Computed values

| Crystal | Space group | System | Functional | Result |
|---|---|---|---|---|
| Cd2ZnSe2S | Cmc21 | - | the study of doping limits (r²SCAN, against HSE06's band edges) | CBM energy minus n-type Fermi-level pinning energy -0.64 eV; p-type doping limit relative to the valence band maximum -0.29 eV |
| VO2(OH) | P-1 | - | r²SCAN+U+rVV10 | formation energy from the elements -1.86 eV atom⁻¹ |
| Hf₄C₂O | C2/m | - | r2SCAN meta-GGA | B_0 193 GPa |
| La₄Cu₂Te₃ | C2/m | - | r2SCAN meta-GGA | theoretical density 6.62 g cm⁻³; formation energy with respect to competing phases 16 meV atom⁻¹; cohesive energy of the solid 4.64 eV atom⁻¹; electronic density of states at the Fermi level N(E_F) 0.70 per eV per atom |
| OsInGa₂ | P4₂/mnm | - | r²SCAN+rVV10 | formation energy from the elements -0.14 eV atom⁻¹ |
| Al₄SnSb₂Te | I-4 | - | r²SCAN+rVV10 | volume per atom 29.6 Å3/atom |
| LiAlSnSiN₄ | P2₁/c | Hᵢ center | r2SCAN meta-GGA | relaxation volume of one H interstitial 7.1 Å³; change in total magnetization of the cell upon insertion of one H atom 0.00 μ_B |
| Mo31Rh5Al4 | P4/mmm | - | r2SCAN meta-GGA | theoretical density 9.83 g cm⁻³; formation energy with respect to competing phases 45 meV atom⁻¹; cohesive energy of the solid 5.60 eV atom⁻¹; electronic density of states at the Fermi level N(E_F) 0.59 per eV per atom |